DFT results

| Crystal | Space group | System | Theory | Remark | Maximum zone-center phonon frequency (no LO-TO splitting) [cm-1] |
|---|---|---|---|---|---|
| HfPbSi4N8 | Pm | - | PET-OMAD-S (machine-learned potential) | without LO-TO splitting | 1014 |
| MoSi2-type Au2Al | - | at p = 12 GPa | EAM (force field) | without LO-TO splitting | 258 |